First-principles data

α-cristobalite SiO2(101) with 4.9 single silanols per nm², reaction In-O-H* + GaMe3 → In-O-GaMe2* + CH4 (next cycle's ligand exchange; following O-H* + InMe3 → O-InMe2* + CH4 and then O-InMe2* + H2O → O-InMe(OH)* + CH4 and then O-InMe(OH)* + H2O → O-In(OH)2* + CH4; the grafted In is bonded to one O and one OH of the surface), 1.63 nm² cell
functional: r²SCAN+rVV10
remark: the saddle covers only a later part of the step; the starting surface has a lower form
saddle-point distance R(H···C) of the bond formed in the reaction: 1.41 Å
saddle-point distance R(Ga···O) of the bond formed in the reaction: 1.86 Å
TS bond length of the scissile O-H bond: 1.25 Å
TS bond length of the scissile Ga-C bond: 4.33 Å
lower bound on the magnitude of the TS imaginary frequency: 1396 cm-1